When Ca4Cu3Sb8 [P-4m2] is calculated with r2SCAN+rVV10, the mean Bader basin volume (Ca) is 14.3 Å³, the mean Bader basin volume (Cu) is 15.8 Å³ and the mean Bader basin volume (Sb) is 33.6 Å³.
We ran DFT-r2SCAN on HfNiRhIn [F-43m] and found that its reflectance (450 nm) is 47 %, its reflectance (550 nm) is 40 %, its reflectance (633 nm) is 40 % and its reflectance (650 nm) is 41 %.
We ran r2SCAN+rVV10 shifted to the HSE06 gap on CrSnS3 [R-3] and found that its refractive index at 589 nm (across c) is 3.81 and its refractive index at 589 nm (along c) is 3.62.
When LaCuP2 [Fmm2] is calculated with DFT-r2SCAN, the colour CIELAB (L*) is 70, the colour CIELAB (a*) is 1, the colour CIELAB (b*) is -3 and the colour CIELAB (C*) is 3.
When SrCaCdP2 [Cmc21] is calculated with r2SCAN+rVV10, the electron mass (along a) is 0.18 m_e, the electron mass (along c) is 0.98 m_e and the electron mass (along b) is 1.2 m_e.
When Ta2As [Pnnm] is calculated with DFT-r2SCAN, the states at the Fermi level is 0.41 per eV per atom.
When Ti6Fe5Pt [Cmmm] is calculated with DFT-r2SCAN, the states at Fermi level with spin-orbit coupling is 0.62 per eV per atom and the cohesive energy with spin-orbit coupling is 5.03 eV/atom.
When elpasolite-type (NH4)2NaFeF6 is calculated with r2SCAN+U, the magnetic moment is 0.00 μB/atom.
We ran DFT-r2SCAN on Pt14CuGa [Amm2] and found that its mean Bader basin volume (Pt) is 15.7 Å³, its mean Bader basin volume (Cu) is 10.3 Å³ and its mean Bader basin volume (Ga) is 10.4 Å³.
When Sc2Zr5In [Amm2] is calculated with DFT-r2SCAN, the reflectance (450 nm) is 55 %, the reflectance (550 nm) is 55 %, the reflectance (633 nm) is 57 % and the reflectance (650 nm) is 57 %.
When Mn8Si2B3 [Pmmn] is calculated with DFT-r2SCAN, the mean Bader basin volume (Mn) is 10.5 Å³, the mean Bader basin volume (Si) is 15.3 Å³ and the mean Bader basin volume (B) is 8.8 Å³.
We ran DFT-r2SCAN on Sr2NiAsN [P4/mmm] and found that its field gradient Vzz (Sr) is 7.91 ×10²¹ V/m², its field gradient's asymmetry (Sr) is 0.53, its quadrupole coupling size (Sr) is 58.3 MHz, its highest NQR line (Sr) is 9.50 MHz, its field gradient Vzz (Ni) is -2.39 ×10²¹ V/m² and its field gradient's asymmetry (Ni) is 0.00.
When Ca2NiMnO6 [P312] is calculated with r2SCAN+U, the elastic constant (C11) is 173 GPa, the elastic constant (C12) is 86.1 GPa, the elastic constant (C13) is 62.0 GPa, the elastic constant (C33) is 323 GPa, the elastic constant (C44) is 56.3 GPa and the elastic constant (C15) is 0.9 GPa.
We ran DFT-r2SCAN on Lu2NiSn6 [Cmmm] and found that its formation energy is -0.39 eV/atom.
We ran DFT-r2SCAN on La2Pd4Pt2Si [I4/mmm] and found that its mean Bader basin volume (La) is 19.3 Å³, its mean Bader basin volume (Pd) is 19.1 Å³, its mean Bader basin volume (Pt) is 22.6 Å³ and its mean Bader basin volume (Si) is 9.8 Å³.
We ran DFT-r2SCAN on rhodium germanide [P21/c] and found that its states at the Fermi level is 0.11 per eV per atom.
When La2FeN3 [C2/c] is calculated with DFT-HSE06, the calculated band gap is 1.52 eV.
When CsNa2YCl6 [R3] is calculated with r2SCAN+rVV10 shifted to the HSE06 gap, the onset of direct absorption at 1 per μm is 6.61 eV, the calculated onset above band gap is 0.04 eV, the onset of direct absorption at 10 per μm is 6.67 eV, the direct absorption at 589 nm is 0.00 per μm and the efficiency of an ideal solar cell 0.5 μm thick by direct absorption is 0.0 %.
When K3Au3Cl8 [C2/c] is calculated with r2SCAN+rVV10, the energy above hull is 9 meV/atom, the cohesive energy is 3.02 eV/atom, the density is 4.47 g/cm³ and the formation energy with spin-orbit coupling is -1.256 eV/atom.
We ran DFT-r2SCAN on Ag3O [P-31m] and found that its mean interband ε2 from 800 to 2500 nm is 8.6.
When quasi-skutterudite Ca3Co4Sn13 is calculated with DFT-r2SCAN, the states at the Fermi level per eV per atom of its element (Ca 3d) is 0.27, the states at the Fermi level per eV per atom of its element (Co 3d) is 0.70, the states at the Fermi level per eV per atom of its element (Sn 5s) is 0.080 and the states at the Fermi level per eV per atom of its element (Sn 5p) is 0.42.
When Sc3Ir4Zn [P4/mmm] is calculated with DFT-r2SCAN, the volume is 15.8 Å³/atom.
When Zr2AuAl [P4/mmm] is calculated with DFT-r2SCAN, the field gradient Vzz (Zr) is 1.69 ×10²¹ V/m², the field gradient's asymmetry (Zr) is 0.00, the quadrupole coupling size (Zr) is 7.17 MHz, the highest NQR line (Zr) is 2.15 MHz, the field gradient Vzz (Al) is -2.71 ×10²¹ V/m² and the field gradient's asymmetry (Al) is 0.00.
When C18H24CdN10O6 [P-1] is calculated with DFT-HSE06, the calculated least direct gap is 4.70 eV and the calculated band gap with spin-orbit coupling is 4.65 eV.